DFT (r2SCAN) predicts that CaYCo2N2 (P-4m2) has a largest atomic moment of 1.57 μB, a magnetisation of 0.40 T, a size of the spin polarisation at Fermi level of 98 % and a lead of parallel spins over the best other order of 35 meV per magnetic atom.

r²SCAN+rVV10 gives triclinic BiMg3O5 (No. 2) a density of 6.02 g/cm³, an energy above competing phases of 30 meV/atom and a cohesive energy of 4.85 eV/atom.

r²SCAN+rVV10 predicts that hexagonal GeTaSe4 (No. 187) has a formation energy of -0.38 eV per atom.

DFT (r2SCAN) gives orthorhombic SrCaLu2O5 (No. 63) a density of 7.28 g/cm³ and a cohesive energy of 6.49 eV/atom.

DFT-PBEsol gives hexagonal Co3Rh5 (No. 194) a density of 11.38 g/cm³, an energy above competing phases of 56 meV/atom and a states at Fermi level of 1.18 per eV per atom.

DFT (r2SCAN) gives orthorhombic InNbO3 (No. 29) a calculated least direct gap of 1.15 eV.

DFT (r2SCAN) gives monoclinic Co3RhSi2 (No. 11) (no spin) a calculated band gap of 0.00 eV.

DFT (r2SCAN) gives monoclinic Zr3TiN5 (No. 12) a formation energy of -1.80 eV per atom.

DFT (r2SCAN) predicts that trigonal HfNb3Fe8 (No. 156) has a density of 8.98 g/cm³, an energy above competing phases of 9 meV/atom, a cohesive energy of 5.32 eV/atom and a states at Fermi level of 0.80 per eV per atom.

DFT (r2SCAN) gives hexagonal LiLaGe (No. 186) a density of 5.12 g/cm³, an energy above competing phases of 12 meV/atom, a cohesive energy of 3.90 eV/atom and a states at Fermi level of 0.06 per eV per atom.

r²SCAN+rVV10 predicts that Fr3RbPt2BiSb3 (Pm) has a formation energy of -0.54 eV per atom.

r²SCAN+rVV10 predicts that YBiIrSe5 (P21/m) has a volume of 24.8 Å³ per atom.

DFT (r2SCAN) predicts that monoclinic Mg2InC (No. 12) has a density of 4.13 g/cm³, an energy above competing phases of 91 meV/atom, a cohesive energy of 3.36 eV/atom and a states at Fermi level of 0.23 per eV per atom.

DFT (r2SCAN) predicts that rhombohedral Sr9Nb7O24 (No. 148) has a bulk modulus of 159 GPa.

r²SCAN+rVV10 gives Zr3NbSe8 (R-3m) a formation energy of -1.38 eV per atom.

DFT (r2SCAN) gives monoclinic Pb7C2 (No. 12) a density of 10.07 g/cm³, an energy above competing phases of 30 meV/atom, a cohesive energy of 3.85 eV/atom and a states at Fermi level of 0.36 per eV per atom.